Simulation summary

orthorhombic Cs2Pd3S4 (cesium palladium sulfide) (Fmmm, #69); r2SCAN+rVV10; vibrational free energy (50 K) 32 meV/atom; vibrational free energy (100 K) 26 meV/atom; vibrational free energy (200 K) 4 meV/atom; vibrational free energy (298 K) -28 meV/atom; vibrational free energy (600 K) -169 meV/atom; vibrational free energy (1000 K) -416 meV/atom
Y4SnTe4 (C2/m); r2SCAN with spin–orbit coupling (remark: The undoped crystal's own electrons and holes change the coefficient by 10 μV/K or more up to 10²⁰ per cm³ at 300 K, up to 10²⁰ at 600 K and up to 10²⁰ at 900 K, and the second set's often at heavier doping and lower temperature too. Those values, of which some even have their sign reversed, hang on the overlap, and on giving electrons and holes the same relaxation time. r2SCAN can close a real gap. HSE06 gives these bands no gap); undoped conductivity over relaxation time (third, 300 K) 14 ×10¹⁸ per Ω m s; undoped conductivity over relaxation time (third, 600 K) 16 ×10¹⁸ per Ω m s; undoped conductivity over relaxation time (third, 900 K) 19 ×10¹⁸ per Ω m s